At the SG4 level, Ba4GeTeI2 [P2/m, monoclinic] shows a V/N of 42.3 Å³/atom.

According to DFT (PBEsol), CuAg2 [P4/nmm, tetragonal] has a V/N of 14.9 Å³/atom.